First-principles data

## 60 nm thick Ge layer doped with 2×10²⁰ cm⁻³ P on a substrate with 1×10¹⁶ cm⁻³ Ga after annealing for 10000 s at 600 °C
r2SCAN solubilities by mass action, with pair-diffusion equations results
electrically active surface concentration: 2.56 10¹⁹ cm⁻³